Computed values

Calculations on a freestanding sheet of CdI₂ (bilayer, parallel stacking, I over Cd) with PBE+D3(BJ) yield a cell parameter a of 4.242 Å, an average nearest-neighbor distance of 3.003 Å, a vertical distance between the top and bottom atoms of 10.36 Å and a vertical separation of the two layer centers of 6.883 Å.
Calculations on a sheet of In2TeSe (two layers, turned 180°, Se over In) with PBE (remark: doubtful) yield an E_vac − E_VBM of 5.08 eV.
With rev-vdW-DF2, we obtain for a sheet of Ge2Sb2S5 (two layers, turned 180°, S over S) an E_vac − E_VBM of 5.70 eV.
Calculations on a freestanding sheet of InS (bilayer, one layer rotated by 180°, S directly above In) with r²SCAN+rVV10 yield an E_vac − E_VBM of 6.40 eV.
With PBEsol, we obtain for HfVSiGe (space group Pmm2) a density of states N(E) averaged over approximately E_F ± 0.4 eV of 0.782 states/eV per atom.
With PBE, we obtain for TaNbN2 (space group Pmm2) (4 + 4 superlattice) a mean atomic volume of 10.9 A^3/atom.
With PBE+D3(BJ), we obtain for SbNbC2 (space group P63mc) a mean atomic volume of 17.5 A^3/atom.
Calculations on a sheet of CdF2 with LDA yield an E_vac − E_CBM of 5.54 eV.
Calculations on MoTiSe₄ (space group P-6m2) with r²SCAN+D3(BJ) yield a cell parameter a of 3.386 Å, a cell parameter along the c axis of 12.81 Å, a D_calc of 6.000 g/cm³, an average nearest-neighbor distance of 2.542 Å and a mean bond length at the Mo site for 6-fold coordination of 2.544 Å.
Calculations on Ag2YInTe4 (space group I-4) (1 + 1 superlattice) with PET-OMat-S (machine-learned potential) yield a mean atomic volume of 36.4 A^3/atom.
Calculations on a sheet of MnBi2Te4 (two layers, turned 180°, Te over Te) with HSE03 yield an E_vac − E_CBM of 3.91 eV.
With r2SCAN, we obtain for ZnCoRuSi (space group F-43m) (remark: doubtful: it includes the strain energy of another functional's geometry) a formation energy of -0.30 eV per atom.
With SevenNet-0 (machine-learned potential), we obtain for NbTaLi₂O₆ (space group R3) (1:1 superlattice) a mean atomic volume of 11.0 A^3/atom.
With PBE+D3(BJ), we obtain for a freestanding sheet of GaScS₃ (two stacked monolayers, same orientation, sulfur above deeper-lying sulfur) a bilayer E_bind per unit area of 0.330 J m⁻².
Calculations on a freestanding sheet of AsSbSe₂Te with PBE+D3(BJ) yield a computed bandgap energy of 0.81 eV.
With r2SCAN, we obtain for a freestanding sheet of Al₂ZnS₄ a computed bandgap energy of 0.00 eV.
With rSCAN, we obtain for PbSnSeTe (space group P4/mmm) (remark: doubtful: it includes the strain energy of another functional's geometry) a formation energy of -0.39 eV per atom.
With PBE, we obtain for NiFeHf (space group Imma) (1:1 superlattice) a density of states N(E) averaged over approximately E_F ± 0.4 eV of 1.068 states/eV per atom, a spin polarization near the Fermi level of -35.91 % and a max. atomic spin moment m_s of 1.649 μ_B.
Calculations on Pd2CoNiSi4 (space group P4mm) (1 + 1 superlattice) with LDA yield a density of states N(E) averaged over approximately E_F ± 0.4 eV of 0.297 states/eV per atom.
Calculations on Zr₃CN (space group R3m) with PET-OMat-S (machine-learned potential) yield a polycrystalline shear modulus in the Voigt-Reuss-Hill approximation of 88.28 GPa, an aggregate Young's modulus Y (VRH) of 224.2 GPa, a C11 of 327.0 GPa, a C12 of 86.88 GPa, a C13 of 80.91 GPa and a C33 of 308.5 GPa.
Calculations on Ga₂InN₂Sb (space group Imm2) with PBEsol yield a cell parameter a of 3.185 Å, a lattice constant b of 12.17 Å, a cell parameter along the c axis of 5.262 Å, a D_calc of 6.577 g/cm³, an average nearest-neighbor distance of 2.155 Å and a mean bond length at the Ga site for 3-fold coordination of 1.921 Å.
With PBE, we obtain for NiCoSi₂Ge₂ (space group R3m) (2:2 superlattice) (remark: doubtful: the average over energy may be far from the value at the Fermi level itself, and can even change the other way) a density of states N(E) averaged over approximately E_F ± 0.4 eV of 0.268 states/eV per atom.
Calculations on In₃Mg₃SiGe (space group P1) (2:2 superlattice) with PBE yield a mean atomic volume of 23.4 A^3/atom.
With PBEsol, we obtain for Ga₂CO (space group R3m) a cell parameter a of 3.292 Å, a cell parameter along the c axis of 15.77 Å, a D_calc of 5.637 g/cm³, an average nearest-neighbor distance of 1.964 Å and a mean bond length at the Ga site for 4-fold coordination of 2.006 Å.
With HSE06@PBE, we obtain for NbTaLiKO₆ (space group R3) (1:1 superlattice) a computed bandgap energy of 4.56 eV.
With r2SCAN, we obtain for a freestanding sheet of InSbSe₂Te (bilayer, parallel stacking, Te above subsurface Se) (remark: doubtful: the gap is so narrow that the bands may be crossed or inverted) a computed direct band gap of 0.562 eV.
With r²SCAN+rVV10, we obtain for a freestanding sheet of GaTe an E_vac − E_CBM of 3.77 eV.
With SevenNet-l3i5 (machine-learned potential), we obtain for Nb₂ScLaO₈ (space group Cm) a mean atomic volume of 14.1 A^3/atom.
Calculations on a freestanding sheet of NbSe₂ (parallel-stacked bilayer, Se on top of Se) with r2SCAN yield a density of states N(E) averaged over approximately E_F ± 0.2 eV of 0.864 states/eV per atom.
With PBE+D3(BJ), we obtain for a freestanding sheet of Ce₂TeI₂ a net magnetic moment μ of 0.47 μB per atom.
Calculations on NaRbH₂O₂ (space group Pm) with PBEsol yield a mean bond length at the Rb site for 15-fold coordination of 3.076 Å.
Calculations on a sheet of Al2PbGeI2 (two layers, parallel, I over Al) with LDA (remark: doubtful) yield an E_vac − E_F of 3.96 eV.